First-principles data

When NpAs₂ (neptunium diarsenide) [P4/nmm] is calculated with HSE06 hybrid DFT, the theoretical band gap is 0.00 eV.
We ran DFT-LDA on the (110) surface of HgGeSe [Pmn21] (16.6 Å film) and found that its theoretical band gap is 0.00 eV.
We ran DFT (PBEsol) on Hf2MoGe2 [P4/mbm] and found that its theoretical band gap is 0.00 eV.
We ran HSE06 hybrid DFT on a (11-20) slab of CrRh₃ [P-6m2] (film thickness 5.3 Å) and found that its theoretical band gap is 0.00 eV.
We ran HSE12s on Ti₂Co₃NiAl₁₀ [Amm2] and found that its theoretical band gap is 0.00 eV.
When La₂Ni₂AsP [P-6m2] is calculated with DFT (PBEsol), the theoretical band gap is 0.00 eV.
We ran WC on CsBr₃ (caesium tribromide) [R-3m] and found that its theoretical band gap is 2.12 eV.
When a (110) slab of Mn₃Fe₄ [C2/m] (film thickness 7.6 Å) is calculated with HISS, the theoretical band gap is 0.00 eV.
We ran DFT (PBEsol) on a (010) slab of AgH₃NBr [P2₁/m] (film thickness 5.9 Å) and found that its theoretical band gap is 2.62 eV.
When B2 VRu is calculated with r2SCAN meta-GGA, the theoretical band gap is 0.00 eV. Measurements on it find a band gap of 0 eV (CsCl type, a metal, no gap).
When Ca₂MgSbBi [Cmc2₁] is calculated with DFT (PBEsol) (remark: doubtful: the gap is so narrow that the bands may be crossed or inverted), the theoretical band gap is 0.04 eV.
We ran HSE06 hybrid DFT on Sr₂Zn₃ [Cmce] and found that its theoretical band gap is 0.00 eV.
When the (10-10) surface of YNi4GaAl2 [R-3m] (5.8 Å film) is calculated with DFT (PBEsol), the theoretical band gap is 0.00 eV.
When Y₂Ni₂Te [P-6m2] is calculated with r²SCAN+rVV10, the theoretical band gap is 0.00 eV.
We ran HSE12s on Au₃In₂Bi₂ [C2/m] and found that its theoretical band gap is 0.00 eV.
We ran DFT (PBEsol) on a (001) slab of In₂BiTe [Cmcm] (film thickness 15.3 Å) and found that its theoretical band gap is 0.00 eV.
We ran r2SCAN meta-GGA on La₃YSn₄ [Cm] and found that its theoretical band gap is 0.00 eV.
We ran DD-r²SCANH on cubic SrTiO3 [Pm-3m] and found that its theoretical band gap is 3.60 eV. As measured, it has a band gap of 3.2 eV (cubic perovskite).
We ran N12-SX on a (100) slab of BaMgAsF [P4/nmm] (film thickness 13.1 Å) and found that its theoretical band gap is 2.04 eV.
We ran r2SCAN meta-GGA on the (100) surface of In2Ga2BAs5 [I-4m2] (4.0 Å film) and found that its theoretical band gap is 0.78 eV.
We ran r2SCAN meta-GGA on ScZnIn [P6₃mc] and found that its theoretical band gap is 0.00 eV.
When a (11-20) slab of Ta₃Cu₂Al₃ [P3m1] (film thickness 8.7 Å) is calculated with DFT (PBEsol), the theoretical band gap is 0.00 eV.
When In2Ga4Te5Se [Cm] is calculated with r²SCAN0, the theoretical band gap is 2.34 eV.
We ran TASK on a (110) slab of PbO₂ (lead(IV) oxide) [I4/m] (film thickness 15.9 Å) and found that its theoretical band gap is 1.06 eV. Experiment gives bulk PbO2 (β, P42/mnm) an optical gap of 1.7 eV.